compound; system; method; remark; result
dissociation of adsorbed MoO2I2 into adsorbed MoOI2 and O on CH3-precovered Mo(321) (7.2 CH3 per nm²); 1.11 nm² cell; RPBE//rev-vdW-DF2; "the saddle has no imaginary mode on a rigid slab; the layer rearranges into a higher form than its reference, and a lower one may exist; the search may have missed a lower arrangement of the layer"; "energy of the activated complex relative to the reactant in the gas phase -0.17 eV; ΔETS relative to the clean surface (gas-phase reference for both) 4.55 eV"
dissociation of adsorbed RuF5 into adsorbed RuF4 and F on C2H5-precovered Ru(0001) (4.9 C2H5 per nm²); 1.02 nm² cell; r²SCAN+rVV10//rev-vdW-DF2; "the same calculation in rev-vdW-DF2 missed its lab check on clean surfaces' barriers; the layer has a lower arrangement that the search missed; the search may have missed a lower arrangement of the layer; any barrier to entering the layer is left out; further bonds break past the saddle"; energy of the activated complex relative to the reactant in the gas phase -4.46 eV